Calculated properties

r2SCAN+rVV10 gives a Cl atom (bonded to 3 Pd of the surface) of the adsorbed product of the step MoCl5 → MoCl4* + Cl* on bare Pd(111) surface (adsorbed at a surface density of 0.95 × 10¹⁴ per cm²) (remark: may be in another magnetic state; the product may have lower forms) a minimum adsorbate–substrate bond length d(Cl–Pd) of 2.43 Å, a longest Cl–Pd bond length to the surface of 2.44 Å and a height above the topmost non-hydrogen atom of the adsorbate-free surface of 1.8 Å.